Calculated properties

| Formula | Space group | Case | Theory | Result |
|---|---|---|---|---|
| Ag3Ru4 | R-3m | biaxial ε∥ = +2%, (0001) plane | r2SCAN | unit-cell edge length a 2.800 Å; length of lattice vector c 48.19 Å; D_calc 11.08 g/cm^3; mean nearest-neighbor separation 2.650 Å; shortest Ru–X distance (X in the first shell) 2.538 Å; longest center-to-vertex distance in the Ru coordination polyhedron 2.916 Å |
| PdNi5Te6Se2 | R3m | under an applied pressure of 2 GPa | r2SCAN | unit-cell edge length a 7.369 Å; length of lattice vector c 18.49 Å; D_calc 7.581 g/cm^3; mean nearest-neighbor separation 2.447 Å; shortest Pd–X distance (X in the first shell) 2.425 Å; longest center-to-vertex distance in the Pd coordination polyhedron 2.558 Å |